Computed values

| crystal | system | method | remark | result |
|---|---|---|---|---|
| rearranged bare monoclinic HfO$_2$(001) after adsorption of 5.7 HF/nm² | reaction HF(g) → HF(surface, split or whole), 1.05 nm² slab cell | HSE06//r2SCAN+rVV10 | not checked against measurements; a rebuilt layer, which a real surface needn't reach | cumulative average reaction energy up to this coverage, starting from zero -1.92 eV; mean reaction energy between 2.8 nm⁻² and this coverage -1.65 eV |
| hydroxylated α-quartz SiO$_2$(0001) (9.7 geminal silanols/nm²) after adsorption of 5.6 HCl/nm² | reaction HCl(g) → HCl(surface, split or whole), 1.44 nm² slab cell | HSE06//r2SCAN+rVV10 | not checked against measurements | cumulative average reaction energy up to this coverage, starting from zero -0.15 eV; mean reaction energy between 4.2 nm⁻² and this coverage -0.05 eV |
| Cu(111) slab, initially bare, with F surface coverage of 6.1 atoms per square nanometre | reaction 1/2 F2(g) → F(surface), 0.66 nm² slab cell | r2SCAN+rVV10 | this method missed its lab check | cumulative average reaction energy up to this coverage, starting from zero -3.18 eV; mean reaction energy between 4.6 nm⁻² and this coverage -3.20 eV |
| Si(100)-(2×1) slab, one OH plus one H per dimer, every OH on the same row side, after F substitution of 1.7 OH per square nanometre | reaction OH(surface) + 1/2 F2(g) → F(surface) + 1/2 O2(g) + 1/2 H2(g), 1.18 nm² slab cell | RPBE//r2SCAN+rVV10 | r2SCAN+rVV10 missed its lab check on metals | cumulative average reaction energy up to this coverage, starting from zero -0.73 eV |
| Al(110) slab, initially bare, with Cl surface coverage of 17.8 atoms per square nanometre | reaction Cl(g) → Cl(surface), 0.90 nm² slab cell | RPBE//r2SCAN+rVV10 | r2SCAN+rVV10 missed its lab check; a rebuilt layer, which a real surface needn't reach | cumulative average reaction energy up to this coverage, starting from zero -3.15 eV |
| NiAl (110) surface, bare before adsorption, with 13.0 × 10¹⁴ I atoms/cm² adsorbed | reaction 1/2 I2(g) → I(surface), 0.92 nm² slab cell | rev-vdW-DF2//r2SCAN+rVV10 | r2SCAN+rVV10 missed its lab check; a rebuilt layer, which a real surface needn't reach | cumulative average reaction energy up to this coverage, starting from zero -0.78 eV; mean reaction energy between 8.7 nm⁻² and this coverage 0.14 eV |
| initially bare CoSi2(111), ending in a Si-Co-Si trilayer, after adsorbing 12.8 F per nm² | reaction 1/2 F2(g) → F(surface), 1.10 nm² cell | RPBE//r2SCAN+rVV10 | not checked against measurements; a rebuilt layer, which a real surface needn't reach | cumulative average reaction energy up to this coverage, starting from zero -3.73 eV; mean reaction energy between 8.2 nm⁻² and this coverage -3.53 eV |
| Ir(111), with a quarter layer of O in fcc hollows (2×2), after adsorbing 15.7 Cl per nm² | reaction Cl(g) → Cl(surface), 1.02 nm² slab cell | rev-vdW-DF2//r2SCAN+rVV10 | r2SCAN+rVV10 missed its lab check; a rebuilt layer, which a real surface needn't reach | cumulative average reaction energy up to this coverage, starting from zero -2.22 eV |
| hydroxylated wz-ZnO(0001) with a bridging OH density of 5.6 nm⁻², after 0.9 nm⁻² of the OH were replaced by Cl | reaction OH(surface) + HCl(g) → Cl(surface) + H2O(g), 1.08 nm² slab cell | HSE06//r2SCAN+rVV10 | not checked against measurements; a rebuilt layer, which a real surface needn't reach; the polar slab has an unscreened field | cumulative average reaction energy up to this coverage, starting from zero -1.23 eV |
| AlN (10-10) surface, bare before adsorption, with 6.5 × 10¹⁴ H atoms/cm² adsorbed | reaction H(g) → H(surface), 0.93 nm² slab cell | HSE06//r2SCAN+rVV10 | not checked against measurements | cumulative average reaction energy up to this coverage, starting from zero -3.14 eV |
| reconstructed clean β-Ga$_2$O$_3$(010) surface after replacement of 5.1 O atoms per nm² with 2 F each | reaction O(surface) + 2 HF(g) → 2 F(surface) + H2O(g), 1.37 nm² slab cell | r2SCAN+rVV10 | not checked against measurements; a rebuilt layer, which a real surface needn't reach | cumulative average reaction energy up to this coverage, starting from zero -2.33 eV; mean reaction energy between 2.9 nm⁻² and this coverage -2.08 eV |
| initially bare InP(110), after adsorbing 2.7 Cl per nm² | reaction HCl(g) → Cl(surface) + 1/2 H2(g), 1.47 nm² cell | HSE06//r2SCAN+rVV10 | r2SCAN+rVV10 missed its lab check on metals; a rebuilt layer, which a real surface needn't reach | cumulative average reaction energy up to this coverage, starting from zero -0.65 eV |
| amorphous Si$_3$N$_4$ with NH$_2$ and NH (rearranged, 1.7 HCl adsorbed per nm²) | reaction HCl(g) → HCl(surface, split or whole), 1.16 nm² slab cell | RPBE//r2SCAN+rVV10 | not checked against measurements; a rebuilt layer, which a real surface needn't reach; its edge-sharing tetrahedra may be unusually reactive; one patch of a glass that a learned potential made | cumulative average reaction energy up to this coverage, starting from zero -1.27 eV; mean reaction energy between 0.9 nm⁻² and this coverage -0.86 eV |
| MoS$_2$ nanosheet one layer thick, carrying 8.6 Cl adatoms per square nanometre | reaction 1/2 Cl2(g) → Cl(surface), 1.40 nm² slab cell | r2SCAN+rVV10 | not checked against measurements; a rebuilt layer, which a real surface needn't reach | cumulative average reaction energy up to this coverage, starting from zero 0.02 eV; mean reaction energy between 2.9 nm⁻² and this coverage -0.18 eV |
| fluorinated MgO(111), with 13.1 bridging F per nm², after replacing 6.6 O per nm² by 2 F each | reaction O(surface) + F2(g) → 2 F(surface) + 1/2 O2(g), 0.92 nm² cell | r2SCAN+rVV10 | not checked against measurements; a rebuilt layer, which a real surface needn't reach | cumulative average reaction energy up to this coverage, starting from zero -4.85 eV |
| SnO$_2$(110) (rutile, fluorinated, 4.7 terminal + 4.7 bridging F per nm²) after 1:2 replacement of O by F at 4.7 O sites per nm² | reaction O(surface) + 2 HF(g) → 2 F(surface) + H2O(g), 1.29 nm² slab cell | RPBE//r2SCAN+rVV10 | not checked against measurements; a rebuilt layer, which a real surface needn't reach; sensitive to the slab's thickness | cumulative average reaction energy up to this coverage, starting from zero -0.21 eV; mean reaction energy between 3.1 nm⁻² and this coverage -0.06 eV |
| initially bare Ru(10-10), after adsorbing 8.7 O per nm² | reaction O(g) → O(surface), 0.92 nm² cell | rev-vdW-DF2//r2SCAN+rVV10 | r2SCAN+rVV10 missed its lab check; r2SCAN+rVV10's magnetism here may be an artefact | cumulative average reaction energy up to this coverage, starting from zero -5.84 eV |
| TiN (100) surface, bare before adsorption, with 16.8 × 10¹⁴ Cl atoms/cm² adsorbed | reaction 1/2 Cl2(g) → Cl(surface), 0.71 nm² slab cell | RPBE//r2SCAN+rVV10 | not checked against measurements; a rebuilt layer, which a real surface needn't reach; the slab may be too thin | cumulative average reaction energy up to this coverage, starting from zero -1.26 eV; mean reaction energy between 11.2 nm⁻² and this coverage -1.03 eV |
| hydroxyl-terminated monoclinic-phase ZrO$_2$(-111) carrying 4.5 bridging OH groups per nm², after 1.5 OH groups per nm² were each replaced by one Br | reaction OH(surface) + 1/2 Br2(g) → Br(surface) + 1/2 O2(g) + 1/2 H2(g), 1.33 nm² slab cell | RPBE//r2SCAN+rVV10 | not checked against measurements | cumulative average reaction energy up to this coverage, starting from zero 1.30 eV |
| initially bare bixbyite In2O3(111), after replacing 1.7 O per nm² by S | reaction O(surface) + 1/2 S2(g) → S(surface) + 1/2 O2(g), 1.78 nm² cell | HSE06//r2SCAN+rVV10 | not checked against measurements | cumulative average reaction energy up to this coverage, starting from zero 0.26 eV |